{"compound": "Hf3Mn2Fe intermetallic", "space_group": "P4/mmm", "method": "DFT (PBEsol)", "B_0 [GPa]": 174}
{"compound": "francium yttrium lutetium sulfide Fr3Y2LuS6", "space_group": "C2/m", "method": "HISS", "B_0 [GPa]": 47}
{"compound": "CaAsP", "space_group": "Pm", "method": "DFT (PBEsol)", "remark": "doubtful: the cells may differ in a second way, such as a distortion that only some of them made, so their differences needn't come from the stated change", "B_0 [GPa]": 52}
{"compound": "CaZn2AlSn intermetallic", "space_group": "F222", "method": "r2SCAN meta-GGA", "B_0 [GPa]": 63}